| formula | symmetry | system | theory | remark | result | experimental value |
|---|---|---|---|---|---|---|
| CrO8RbTe2 | P321 | - | DFT (r2SCAN) | - | largest single-site spin moment (m_max) 2.830 μB | - |
| HfPtSe2Te2 | P2/m | at a pressure of 4 GPa | PBE+D3(BJ) | - | V/N 22.7 Å³ per atom | - |
| PtS2Se2Zr | - | two-dimensional structure, uniaxially strained by +4.5% along a shortest lattice vector, transverse dimensions unchanged | GFN1-xTB (tight binding) | doubtful | CBM effective mass 0.67 m_0 | - |
| CuGa2LiSe4 | I-4 | - | SevenNet-l3i5 (machine-learned potential) | without LO-TO splitting | highest optical phonon frequency at Γ 333 cm-1 | - |
| GaO4V | Cmmm | - | PET-OMAD-S (machine-learned potential) | - | bulk elastic modulus 193 GPa | - |
| O4SnTe | Cmmm | - | MACE-MPA-0+D3(BJ) (machine-learned potential) | - | bulk elastic modulus 175 GPa | - |
| AlGaInN3 | Cm | - | PBE0@PBE | - | calculated VBM–CBM gap 3.09 eV | - |
| MnSnO4 | Cmmm | - | DFT (PBE) | without LO-TO splitting | highest optical phonon frequency at Γ 731 cm-1 | - |
| ScGa2Y3N6 | Cm | on the lattice of ScGa2In3N6 | hybrid DFT (HSE06) | - | calculated minimum direct band gap 3.388 eV | - |
| bct Sn | I4/mmm | starting from the I4/mmm structure | DFT (LDA) | - | average DOS within approximately ±0.2 eV of the Fermi level 0.519 states/eV per atom; average electron speed at the Fermi level 15.88 10⁵ m/s; Hill-averaged shear modulus GH 12.16 GPa; Young's modulus E in the Hill approximation 34.04 GPa; total energy relative to the beta-tin structure 67.84 meV/atom; ν_VRH 0.400 | Sn (I41/amd): Young's modulus = 44.3 GPa (298 K); Sn (tetragonal, I41/amd): shear modulus = 18.4 GPa, Poisson's ratio = 0.33 (298 K) |
| NbO4Y | Cmmm | - | DFT (PBE) | - | formation enthalpy -3.06 eV/atom | - |
| MoReS4 | - | two-dimensional structure, εyy = +1.6%, other strain components zero, y in-plane and ⊥ shortest lattice vector | PBE+rVV10L | - | average DOS within approximately ±0.2 eV of the Fermi level 0.495 states/eV per atom | - |